Simulation summary

Formula; Symmetry; Theory; Result
C7H16F3NO3S; P-1; r2SCAN+rVV10; "nitrogen 2p occupation number per atom 3.7; N 2p-band center vs. VBM (occupied states) -6.15 eV; sulfur 3p occupation number per atom 1.4; S 3p-band center vs. VBM (occupied states) -5.62 eV; fluorine 2p occupation number per atom 5.1; F 2p-band center vs. VBM (occupied states) -5.44 eV"
SrMg₃Cu; P2₁/m; r2SCAN; "copper 3d occupation number per atom 9.9; band center ε_3d − E_F of occupied Cu states -2.98 eV"
AcTc₂O₈I; P3̄m1; r2SCAN; "actinium 6d occupation number per atom 1.1; Ac 6d-band center vs. VBM (occupied states) -3.84 eV; actinium 5f occupation number per atom 0.4; Ac 5f-band center vs. VBM (occupied states) -3.13 eV; technetium 4d occupation number per atom 4.2; Tc 4d-band center vs. VBM (occupied states) -5.90 eV"
NiMn₃Cr₈S₁₆; R3m; r2SCAN; "nickel 3d occupation number per atom 8.4; Ni 3d-band center vs. VBM (occupied states) -2.63 eV; manganese 3d occupation number per atom 5.3; Mn 3d-band center vs. VBM (occupied states) -3.03 eV; chromium 3d occupation number per atom 4.7; Cr 3d-band center vs. VBM (occupied states) -2.39 eV"
Fe₂IrCu; Cmmm; r2SCAN; "iron 3d occupation number per atom 6.6; band center ε_3d − E_F of occupied Fe states -3.50 eV; iridium 5d occupation number per atom 8.1; band center ε_5d − E_F of occupied Ir states -3.58 eV; copper 3d occupation number per atom 9.7; band center ε_3d − E_F of occupied Cu states -3.28 eV"
CaPtCu; Imma; r2SCAN; "platinum 5d occupation number per atom 9.3; band center ε_5d − E_F of occupied Pt states -3.36 eV; copper 3d occupation number per atom 9.8; band center ε_3d − E_F of occupied Cu states -3.00 eV"
MgCuAgAu; P4/nmm; r2SCAN; "copper 3d occupation number per atom 9.8; band center ε_3d − E_F of occupied Cu states -2.81 eV; silver 4d occupation number per atom 9.9; band center ε_4d − E_F of occupied Ag states -5.02 eV; gold 5d occupation number per atom 9.8; band center ε_5d − E_F of occupied Au states -5.04 eV"
CuHgSI; Pna2₁; r2SCAN+rVV10; "copper 3d occupation number per atom 9.8; Cu 3d-band center vs. VBM (occupied states) -1.68 eV; mercury 5d occupation number per atom 9.9; Hg 5d-band center vs. VBM (occupied states) -7.40 eV; sulfur 3p occupation number per atom 4.9; S 3p-band center vs. VBM (occupied states) -4.28 eV"
Y₅GaS₉; P1̄; r2SCAN+rVV10; "yttrium 4d occupation number per atom 1.7; gallium 4s occupation number per atom 0.9; Ga 4s-band center vs. VBM (occupied states) -7.08 eV; gallium 4p occupation number per atom 1.6; sulfur 3p occupation number per atom 4.7; S 3p-band center vs. VBM (occupied states) -1.76 eV"
Yb3Ga8; Immm; r2SCAN; "ytterbium 5d occupation number per atom 1.7; band center ε_5d − E_F of occupied Yb states -3.57 eV; ytterbium 4f occupation number per atom 13.7; band center ε_4f − E_F of occupied Yb states -0.32 eV; gallium 4s occupation number per atom 0.9; band center ε_4s − E_F of occupied Ga states -7.04 eV"
Pd₆In₂B; Fm3̄m; r2SCAN; "palladium 4d occupation number per atom 9.3; band center ε_4d − E_F of occupied Pd states -3.46 eV; indium 5s occupation number per atom 1.1; band center ε_5s − E_F of occupied In states -6.28 eV; indium 5p occupation number per atom 1.9; band center ε_5p − E_F of occupied In states -3.95 eV"
Fe3PtAs8; P2/m; r2SCAN; "iron 3d occupation number per atom 6.9; band center ε_3d − E_F of occupied Fe states -2.08 eV; platinum 5d occupation number per atom 8.7; band center ε_5d − E_F of occupied Pt states -4.41 eV; arsenic 4s occupation number per atom 1.7; band center ε_4s − E_F of occupied As states -11.23 eV"